{"compound": "MgAuBi", "space_group": "P63/mmc", "method": "DFT (LDA)", "atomic volume [A^3/atom]": 21.8}